Calculated properties

r2SCAN + spin-orbit coupling run on RbGeBr3 (Pna2_1, #33), p-type carriers finished: S (900 K, doping 1e+18 cm⁻³) = 507 μV K⁻¹, S (900 K, doping 1e+19 cm⁻³) = 312 μV K⁻¹, S (900 K, doping 1e+20 cm⁻³) = 142 μV K⁻¹
HSE06 + spin-orbit coupling run on Zn4TeSe3 (R3m), holes finished: S (900 K, doping 1e+18 cm⁻³) = 516 μV K⁻¹, S (900 K, doping 1e+19 cm⁻³) = 318 μV K⁻¹, S (900 K, doping 1e+20 cm⁻³) = 130 μV K⁻¹
HSE06 + spin-orbit coupling run on La3PdGa5O14 (lanthanum palladium gallium oxide) (P321, #150), p-type carriers (remark: The holes are so heavy that they may hop rather than move in bands, which the calculation assumes) finished: S (900 K, doping 1e+18 cm⁻³) = 829 μV K⁻¹, S (900 K, doping 1e+19 cm⁻³) = 630 μV K⁻¹, S (900 K, doping 1e+20 cm⁻³) = 432 μV K⁻¹, S (900 K, doping 1e+21 cm⁻³) = 234 μV K⁻¹
r2SCAN + spin-orbit coupling run on ZnGaAsS (R3m, #160), p-type carriers finished: S (900 K, doping 1e+18 cm⁻³) = 602 μV K⁻¹, S (900 K, doping 1e+19 cm⁻³) = 406 μV K⁻¹, S (900 K, doping 1e+20 cm⁻³) = 229 μV K⁻¹, S (900 K, doping 1e+21 cm⁻³) = 91 μV K⁻¹
HSE06 + spin-orbit coupling run on ZrRhBi (F-43m), holes finished: S (900 K, doping 1e+18 cm⁻³) = 643 μV K⁻¹, S (900 K, doping 1e+19 cm⁻³) = 460 μV K⁻¹, S (900 K, doping 1e+20 cm⁻³) = 269 μV K⁻¹, S (900 K, doping 1e+21 cm⁻³) = 118 μV K⁻¹
HSE06 + spin-orbit coupling run on ZnHfN2 (zinc hafnium nitride) (P3m1, #156), n-type carriers finished: S (900 K, doping 1e+18 cm⁻³) = -818 μV K⁻¹, S (900 K, doping 1e+19 cm⁻³) = -619 μV K⁻¹, S (900 K, doping 1e+20 cm⁻³) = -421 μV K⁻¹, S (900 K, doping 1e+21 cm⁻³) = -224 μV K⁻¹
HSE06 + spin-orbit coupling run on TiIrZnAl intermetallic (F-43m, #216), p-type carriers finished: S (900 K, doping 1e+18 cm⁻³) = 159 μV K⁻¹, S (900 K, doping 1e+19 cm⁻³) = 396 μV K⁻¹, S (900 K, doping 1e+20 cm⁻³) = 392 μV K⁻¹, S (900 K, doping 1e+21 cm⁻³) = 217 μV K⁻¹
HSE06 + spin-orbit coupling run on Cu2O (Fd-3m), electrons finished: S (900 K, doping 1e+18 cm⁻³) = -636 μV K⁻¹, S (900 K, doping 1e+19 cm⁻³) = -438 μV K⁻¹, S (900 K, doping 1e+20 cm⁻³) = -245 μV K⁻¹, S (900 K, doping 1e+21 cm⁻³) = -86 μV K⁻¹
r2SCAN + spin-orbit coupling run on Sr2TiSnO6 (strontium titanium tin oxide) (C2/m, #12), n-type carriers finished: S (900 K, doping 1e+18 cm⁻³) = -888 μV K⁻¹, S (900 K, doping 1e+19 cm⁻³) = -690 μV K⁻¹, S (900 K, doping 1e+20 cm⁻³) = -492 μV K⁻¹, S (900 K, doping 1e+21 cm⁻³) = -296 μV K⁻¹
r2SCAN + spin-orbit coupling run on Sc2Te3 (scandium telluride) (C2/m, #12), n-type carriers (remark: The undoped crystal's own electrons and holes change the coefficient by 10 μV/K or more up to 10²⁰ per cm³ at 300 K, up to 10²⁰ at 600 K and up to 10²⁰ at 900 K, and the second set's often at heavier doping and lower temperature too. Those values hang on the overlap, and on giving electrons and holes the same relaxation time. r2SCAN can close a real gap. HSE06 gives these bands a gap of 0.22 eV) finished: S (900 K, doping 1e+18 cm⁻³) = -15 μV K⁻¹, S (900 K, doping 1e+19 cm⁻³) = -23 μV K⁻¹, S (900 K, doping 1e+20 cm⁻³) = -92 μV K⁻¹, S (900 K, doping 1e+21 cm⁻³) = -89 μV K⁻¹
HSE06 + spin-orbit coupling run on ScGa7N8 (scandium gallium nitride) (Cm, #8), n-type carriers finished: S (900 K, doping 1e+18 cm⁻³) = -444 μV K⁻¹, S (900 K, doping 1e+19 cm⁻³) = -251 μV K⁻¹, S (900 K, doping 1e+20 cm⁻³) = -94 μV K⁻¹
r2SCAN + spin-orbit coupling run on MgZn2BeO4 (magnesium zinc beryllium oxide) (I-42m, #121), p-type carriers finished: S (900 K, doping 1e+18 cm⁻³) = 835 μV K⁻¹, S (900 K, doping 1e+19 cm⁻³) = 637 μV K⁻¹, S (900 K, doping 1e+20 cm⁻³) = 440 μV K⁻¹, S (900 K, doping 1e+21 cm⁻³) = 250 μV K⁻¹
HSE06 + spin-orbit coupling run on KReO4 (potassium rhenium oxide) (I4_1/a, #88), p-type carriers (remark: The holes are so heavy that they may hop rather than move in bands, which the calculation assumes) finished: S (900 K, doping 1e+18 cm⁻³) = 904 μV K⁻¹, S (900 K, doping 1e+19 cm⁻³) = 706 μV K⁻¹, S (900 K, doping 1e+20 cm⁻³) = 508 μV K⁻¹, S (900 K, doping 1e+21 cm⁻³) = 310 μV K⁻¹
HSE06 + spin-orbit coupling run on CaHfGeO5 (C2/c, #15), p-type carriers finished: S (900 K, doping 1e+18 cm⁻³) = 812 μV K⁻¹, S (900 K, doping 1e+19 cm⁻³) = 613 μV K⁻¹, S (900 K, doping 1e+20 cm⁻³) = 415 μV K⁻¹, S (900 K, doping 1e+21 cm⁻³) = 220 μV K⁻¹
r2SCAN + spin-orbit coupling run on Ag3NbS4 (P-43m), electrons finished: S (900 K, doping 1e+18 cm⁻³) = -762 μV K⁻¹, S (900 K, doping 1e+19 cm⁻³) = -563 μV K⁻¹, S (900 K, doping 1e+20 cm⁻³) = -365 μV K⁻¹, S (900 K, doping 1e+21 cm⁻³) = -170 μV K⁻¹
HSE06 + spin-orbit coupling run on ZnGa3ON3 (P1, #1), n-type carriers finished: S (900 K, doping 1e+18 cm⁻³) = -440 μV K⁻¹, S (900 K, doping 1e+19 cm⁻³) = -247 μV K⁻¹, S (900 K, doping 1e+20 cm⁻³) = -92 μV K⁻¹